Calculated properties

Zr3GeO8(101) with a Cr2AlC(0001) overlayer
functional: r²SCAN+rVV10
remark: this method failed a lab check: work of separation
work of separation: 2.24 J/m²

ThTe(110) with a MoSi2(001) overlayer
functional: r²SCAN+rVV10
work of separation: 2.44 J/m²
shortest distance across: 2.92 Å
contact potential: 2.00 eV

Pnma ZrPtGe(001) on I4/mmm Ca4Sb2O(001)
functional: r²SCAN+rVV10
remark: this method failed a lab check: work of separation
work of separation: 1.47 J/m²

SiGe covered by a-Y0.8Al0.2O1.5
functional: r²SCAN with hybrid band edges
remark: a learned potential made the glass; this method failed its lab check
electron barrier: 2.325 eV
hole barrier: 2.889 eV

Ag(111)/olivine-type BeAl2O4(100)
functional: r²SCAN+rVV10 with HSE06 band edges
electron barrier: 5.40 eV

WC(10-10) with a HoTe(100) overlayer
functional: r²SCAN+rVV10
work of separation: 2.67 J/m²
shortest distance across: 2.30 Å
contact potential: -2.15 eV

monolayer MoTe2 stacked on monolayer PtO2
functional: HSE06 with r²SCAN's spin-orbit shift
computed lower sheet's gap: 3.429 eV
computed upper sheet's gap: 1.367 eV

PtSn(10-11)/LaBr3(10-10) interface
functional: r²SCAN+rVV10 with HSE06 band edges
remark: this method failed a lab check: a barrier's change between two metals on one substrate
electron barrier: 1.48 eV
hole barrier: 2.92 eV

VTc(111)/LuNbO4(010) interface
functional: r²SCAN+rVV10 with HSE06 band edges
remark: this method failed a lab check: a barrier's change between two metals on one substrate
electron barrier: 0.74 eV
hole barrier: 4.47 eV

Os(0001) on La2SiO5(−101) (X1 oxyorthosilicate structure)
functional: r²SCAN+rVV10 with HSE06 band edges
electron barrier: 3.24 eV

P63mc CuI(11-20) on I4/mmm SrO2(001)
functional: r²SCAN+rVV10
work of separation: 0.25 J/m²
shortest distance across: 3.35 Å
interface dipole: 0.00 eV

I4/mcm Mo5Si3(110) on P63mc BeO(11-20)
functional: r²SCAN+rVV10
remark: this method failed a lab check: work of separation
work of separation: 1.29 J/m²

junction between GaAs1−xSbx (x = 0.25) and AlAs, strained to GaAs0.75Sb0.25 (001)
functional: HSE06+SOC
electron barrier from the first layer into the second: 0.182 eV
hole barrier from the first layer into the second: 0.788 eV
computed first layer's gap: 0.863 eV
computed second layer's gap: 1.832 eV

HfSi on Si(001), with segregated Pt
functional: r²SCAN with HSE06 band edges
remark: this method failed its lab check
electron barrier: 0.67 eV
hole barrier: 0.45 eV

Er3Si5 on Si(111), with segregated N
functional: r²SCAN with HSE06 band edges
remark: this method failed its lab check; 4f levels left out
electron barrier: 0.14 eV
hole barrier: 0.98 eV

NbRuSb(100) with a tetragonal YSi2(001) overlayer
functional: r²SCAN+rVV10
shortest distance across: 2.35 Å
interface dipole: 0.78 eV